First-principles data

Formula & System & Theory & Remark & Result \\
\hline
SiCl2F adsorbed on Si-terminated IrSi(011) (axes b < a < c) & - & optB88-vdW//rev-vdW-DF2 & the same calculation in rev-vdW-DF2 missed its lab check; some starts fell apart, so it may be short-lived & formation energy w.r.t. HF(g) + SiH4(g) + HCl(g) + H2(g) -4.40 eV \\
Ru(C2H5)Cp adsorbed on Ru(0001) & - & optB88-vdW//rev-vdW-DF2 & the same calculation in rev-vdW-DF2 missed its lab check & formation energy relative to Ru(s), CH4(g) and H2(g) 6.24 eV \\
Ta(NH3)Br2* on the N-terminated ε-TaN(10-11) surface & - & RPBE//rev-vdW-DF2 & the same calculation in rev-vdW-DF2 missed its lab check; some starts fell apart, so it may be short-lived & formation energy w.r.t. Ta(s) + HBr(g) + NH3(g) + H2(g) -3.62 eV \\
SiH2Cl on Si-terminated CoSi2(111) & - & optB88-vdW//rev-vdW-DF2 & the same calculation in rev-vdW-DF2 missed its lab check & formation energy w.r.t. SiH4(g) + HCl(g) + H2(g) -1.72 eV \\
H_i near the a-HfO2/a-InGa3Zn2O8 interface & 3.3 Å into the amorphous InGa3Zn2O8 from interface 2, bonded to 1 O at charge +1, bonded to 1 O at charge -1, Fermi level at the VBM of amorphous InGa3Zn2O8, against H2 molecules & r²SCAN & one site in one model; includes a wider rearrangement of the stack; not converged with the cell's size; its depth differs with its charge; not checked against measurements & formation energy of the defect with charge q = +1 -2.48 eV \\
interstitial O2 in amorphous Ga-Zn-O (Ga:Zn = 1:2) & at a site beside a void where it rests at charge 0 as a triplet O2 molecule, with O bonded to no metal, and O bonded to no metal, Fermi level at the conduction band minimum, against O2 gas & HSE & a learned potential made the glass; not checked against measurements, and a related check on crystals missed; without dispersion; one site in one model & formation energy at charge 0 0.20 eV; formation energy at charge -1 -0.43 eV \\
interstitial oxygen in amorphous InGaZnO4 & at a site where it rests at charge 0 as a peroxide ion, with O bonded to Ga at 1.86 Å, and O bonded to Zn at 2.01 Å, In at 2.15 Å, Fermi level at the conduction band minimum, against ½O2 & HSE & a learned potential made the glass; not checked against measurements, and a related check on crystals missed; one site in one model & formation energy at charge 0 0.80 eV; formation energy at charge -2 -1.07 eV \\
CH2CHCH(ads) on TiN(100) with N/Ti termination & - & r²SCAN+rVV10//rev-vdW-DF2 & the same calculation in rev-vdW-DF2 missed its lab check & E_form using CH4 gas and H2 gas as references 4.04 eV \\
CH2C adsorbed on Rh(111) precovered with 6.0 CO per nm² & 1.01 nm² cell & r²SCAN+rVV10//rev-vdW-DF2 & the same calculation in rev-vdW-DF2 missed its lab check on clean surfaces; the slab's lower magnetic state isn't used & E_form using CH4 gas and H2 gas as references 1.69 eV; shift in adsorption energy vs. the clean surface (positive if weaker) 0.01 eV \\
MoO adsorbed on Si-terminated Mo5Si3(110) & - & optB88-vdW//rev-vdW-DF2 & the same calculation in rev-vdW-DF2 missed its lab check & formation energy relative to Mo(s), H2O(g) and H2(g) 0.12 eV \\
N on O's site in amorphous In-Ga-Zn oxide (In:Ga:Zn = 1:2:1) & at an O site originally bonded to Ga at 1.85 Å, Zn at 1.94 Å, In at 2.27 Å, Fermi level at the conduction band minimum, against ½N2 and ½O2 & HISS & a learned potential made the glass; not checked against measurements, and a related check on crystals missed; a single hole may be bound too weakly; one site in one model & formation energy at charge 0 4.44 eV \\
BF adsorbed on Mo(321) & - & r²SCAN+rVV10//rev-vdW-DF2 & the same calculation in rev-vdW-DF2 missed its lab check & formation energy w.r.t. BH3(g) + HF(g) + H2(g) -2.92 eV \\